Sc3WMn8 (P1) by r2SCAN => formation enthalpy -0.03 eV atom⁻¹
Sc2TiVO6 (R3) by r²SCAN+U => elastic constant C11 318 GPa, elastic constant C12 158 GPa, elastic constant C13 124 GPa, elastic constant C33 262 GPa, elastic constant C44 95.8 GPa, elastic constant C14 -1.2 GPa
EuIrGe2 (Cmcm) by r2SCAN => largest sphere-integrated spin magnetic moment 6.74 μ_B
CaZn9Al2 (I41/amd) by r2SCAN => calcium 3d density of states at the Fermi energy per eV per calcium atom 0.39, zinc 3d density of states at the Fermi energy per eV per zinc atom 0.009, aluminum 3p density of states at the Fermi energy per eV per aluminum atom 0.26
Ca6Ag3Zn (P21/m) by r2SCAN => atomic volume 30.5 Å^3/atom
Zr3Ni3Bi4 (I-43d) by r²SCAN shifted to the HSE06 gap => direct absorption coefficient at 589 nm 85 per μm, photovoltaic efficiency limit of a 0.5 μm film from direct optical transitions 16.4 %
Mg3Pd2Au2 (C2/m) by r2SCAN => D(EF) 0.30 per eV per atom
TaMnRu2 (Fm-3m) by r2SCAN => tantalum 5d density of states at the Fermi energy per eV per tantalum atom 0.68, manganese 3d density of states at the Fermi energy per eV per manganese atom 0.41, ruthenium 4d density of states at the Fermi energy per eV per ruthenium atom 0.78
HgBeTe2 (Pmc21) by r²SCAN+rVV10 => avg. Bader vol. (Hg) 28.2 Å^3, avg. Bader vol. (Be) 3.2 Å^3, avg. Bader vol. (Te) 40.1 Å^3
Zn3Al2Cr12Se24 (I-4m2) by r²SCAN shifted to the HSE06 gap => computed absorption onset energy minus bandgap 0.31 eV, direct-transition absorption onset at α = 10 × 10⁴ cm⁻¹ 2.06 eV, direct absorption coefficient at 589 nm 11 per μm, photovoltaic efficiency limit of a 0.5 μm film from direct optical transitions 24.8 %
KSm(SO4)2 (P-1) by r2SCAN (remark: 4f levels left out) => computed direct band gap 6.26 eV
BiIn2WO8 (Cmmm) by r2SCAN => avg. Bader vol. (Bi) 15.5 Å^3, avg. Bader vol. (In) 11.6 Å^3, avg. Bader vol. (W) 8.8 Å^3, avg. Bader vol. (O) 13.6 Å^3
La2AuSb4 (P-4m2) by r²SCAN+rVV10 => abs. cross section per particle volume (small sphere in water, 400–700 nm) 17 μm²/μm³, abs. cross section per particle volume (small sphere in water, 700–1350 nm) 7.7 μm²/μm³
AcNpO4(OH)2 (P-1) by r2SCAN => principal component of the electric field gradient at the actinium site -33.4 ×10²¹ V/m², Ac quadrupolar asymmetry parameter ηQ 0.85, principal component of the electric field gradient at the neptunium site -65.3 ×10²¹ V/m², Np quadrupolar asymmetry parameter ηQ 0.73, principal component of the electric field gradient at the hydrogen site 3.68 ×10²¹ V/m², H quadrupolar asymmetry parameter ηQ 0.06
RhSbS3 (Pnma) by r2SCAN => modulus of rigidity (G) 34.6 GPa, Young modulus 85.4 GPa, ν 0.24, density 5.31 g cm⁻³, bulk modulus B 50.5 GPa, AU 0.83
Ba2HfNbN4 (P4mm) by r2SCAN => interband ε2 at 3 eV 1.6, interband ε2 at 5 eV 5.6
Co2NpBr8 (C2/m) by r²SCAN+U+rVV10 => convex hull distance ΔE_hull 88 meV/atom, density 4.80 g cm⁻³, formation energy per atom including spin-orbit coupling -1.004 eV atom⁻¹
CuF2 (copper(II) fluoride) (Pbca) by r2SCAN => ΔE to next VB (same spin) 0.00 eV
Tl2Te3O7 (P-1) by r²SCAN shifted to the HSE06 gap => long-wavelength refractive index 2.17, high-frequency dielectric constant 4.70, refractive index at a wavelength of 589 nm 2.26, long-wavelength birefringence 0.194, Δn at 589 nm 0.226, Abbe number 17
Na3As (P63cm) by r²SCAN + SOC => SOC-induced valence-band spin splitting 0.00 meV, conduction-band spin splitting 0.00 meV
Y5Au4Zn (P4/mmm) by r2SCAN => spectral width of the indefinite-permittivity range 0.00 eV, interband ε2 averaged over 800–2500 nm 33
LaYSe2 (R3m) by r²SCAN+rVV10 => principal component of the electric field gradient at the lanthanum site -2.65 ×10²¹ V/m², La quadrupolar asymmetry parameter ηQ 0.00, abs(CQ) for La 13.2 MHz, highest La NQR frequency 2.83 MHz, principal component of the electric field gradient at the yttrium site -1.09 ×10²¹ V/m², Y quadrupolar asymmetry parameter ηQ 0.00
B4H10 (tetraborane(10)) (P21/c) by r²SCAN+rVV10 => hole effective mass along the b axis 3.0 m_e, mh at 4° to [001] 6.8 m_e, effective mass of holes at 4° to the bc-plane normal 9.5 m_e
CaZrRh2 (P4/mmm) by r2SCAN => interband ε2 at 3 eV 9.6, interband ε2 at 5 eV 11
SrCaMnTe3 (Cmcm) by HSE06 => computed direct band gap 2.31 eV, computed band gap including spin-orbit coupling 1.99 eV
Pd3Au2Al2 (C2/m) by r2SCAN => average partial charge on palladium by Bader partitioning -0.63 e, average partial charge on gold by Bader partitioning -1.01 e, average partial charge on aluminum by Bader partitioning 1.96 e
kravtsovite (PdAg2S) by r2SCAN => Drude plasma energy ħΩ_p 2.15 eV, Fermi-surface rms average of vF 5.45 ×10⁵ m/s, product of electrical resistivity ρ and carrier mean free path λ 59.9 ×10⁻¹⁶ Ω m², smallest principal plasma frequency 1.17 eV, ωp,max 3.12 eV, electrical resistivity times electron mean free path (ρ·λ) for transport along the best axis 29.9 ×10⁻¹⁶ Ω m²
CaAgAl3 (Cmcm) by r2SCAN => elastic constant C11 112 GPa, elastic constant C12 61.0 GPa, elastic constant C13 30.5 GPa, elastic constant C22 100 GPa, elastic constant C23 59.6 GPa, elastic constant C33 115 GPa
Nd3Ni6Si2 (Im-3m) by r2SCAN => reflectivity at 450 nm 49 %, reflectivity at 550 nm 63 %, reflectivity at 633 nm 69 %, reflectivity at 650 nm 69 %
MnPd5Sn (P4/mmm) by r2SCAN => principal component of the electric field gradient at the manganese site -0.39 ×10²¹ V/m², Mn quadrupolar asymmetry parameter ηQ 0.00, abs(CQ) for Mn 3.13 MHz, highest Mn NQR frequency 0.938 MHz, principal component of the electric field gradient at the tin site -8.20 ×10²¹ V/m², Sn quadrupolar asymmetry parameter ηQ 0.00
Ba4Y2Cu7O15 (Y-247) (Cmmm) by r2SCAN => nearest-neighbour bond length d(Cu–O) 1.82 Å, nearest-neighbour bond length d(Y–O) 2.37 Å, nearest-neighbour bond length d(Ba–O) 2.74 Å
Y2CP (P1) by r2SCAN => ρ × λ (worst axis) 297 ×10⁻¹⁶ Ω m²